{"compound": "NaCl-type indium monoselenide", "system": "+1% uniaxial deformation along [001]", "method": "DFT (PBEsol)", "density of states within about 0.2 eV of the Fermi level [states/eV per atom]": 0.477, "mean Fermi velocity [10⁵ m/s]": 8.825, "energy relative to the unstrained cell [meV/atom]": 0.503, "uniaxial stress, positive in tension [GPa]": 0.599}
{"compound": "Sn₆AsP₅", "space_group": "Cm, no. 8", "method": "r2SCAN+rVV10", "calculated band gap [eV]": 0.46}
{"compound": "Bi₂Br₄ICl", "space_group": "Cm, no. 8", "method": "vdW-DF3-opt1", "volume [Å³ per atom]": 35.4}
{"compound": "Ti₂CrN", "space_group": "P3̄m1, no. 164", "method": "HSE06 hybrid DFT", "volume [Å³ per atom]": 13.1}
{"compound": "YScV2O8", "space_group": "I-4", "system": "-1.5% biaxial strain in the (001) plane", "method": "DFT-LDA", "calculated smallest direct gap [eV]": 2.498}
{"compound": "Ga₆Se₅S", "space_group": "P3m1, no. 156", "system": "+2.4% uniaxial deformation along [11̄00]", "method": "PET-OMAD-S+D3(BJ) (machine-learned potential)", "volume [Å³ per atom]": 22.7}
{"compound": "Tl4SbPBi2", "space_group": "I-4", "method": "r2SCAN+SOC", "density of states within about 0.2 eV of the Fermi level [states/eV per atom]": 0.141}
{"compound": "TiV2S3Se3", "space_group": "P3m1", "method": "vdW-DF-cx", "remark": "doubtful: it includes the strain energy of another functional's geometry", "energy of formation [eV per atom]": -1.00}
{"compound": "Zn₂SnSiSb₄", "space_group": "I4̄, no. 82", "method": "DFT (PBEsol)", "remark": "doubtful: the gap is so narrow that the bands may be inverted", "mean electron mass [electron masses]": 0.02}
{"compound": "Mn₆Ga₂SnSi₃", "space_group": "Cmmm, no. 65", "method": "DFT-LDA", "remark": "doubtful: it includes the strain energy of another functional's geometry", "energy of formation [eV per atom]": -0.09}
{"compound": "AgCu", "space_group": "P6₃/mmc, no. 194", "system": "in the SnCu lattice", "method": "optB88-vdW", "density of states within about 0.2 eV of the Fermi level [states/eV per atom]": 0.302, "mean Fermi velocity [10⁵ m/s]": 8.424}
{"compound": "ZrRuNiMg", "space_group": "F4̄3m, no. 216", "system": "in the ZrRuNiIn lattice", "method": "WC", "net moment [μB per atom]": 0.00}
{"compound": "Mn₅Rh", "space_group": "P6̄2m, no. 189", "method": "HSE06 hybrid DFT", "density of states within about 0.2 eV of the Fermi level [states/eV per atom]": 0.880}
{"compound": "cubic magnesium peroxide", "method": "optB88-vdW", "lowest optical phonon at the zone centre (negative if imaginary) [cm⁻¹]": 223.1}
{"compound": "Pb₅Sb₂OTe", "space_group": "P4/mmm, no. 123", "method": "DFT (PBEsol)", "energy of formation [eV per atom]": -0.23}
{"compound": "LuScCu₄O₈", "space_group": "I4̄, no. 82", "method": "DFT (PBEsol)", "density of states within about 0.4 eV of the Fermi level [states/eV per atom]": 0.403, "spin polarisation near the Fermi level [%]": 28.20, "shear modulus (Hill average) [GPa]": 60.20, "Young's modulus (Hill average) [GPa]": 162.7, "highest zone-centre vibration of the computed cell [cm⁻¹]": 646.8, "largest spin moment on one atom [μB]": 0.235}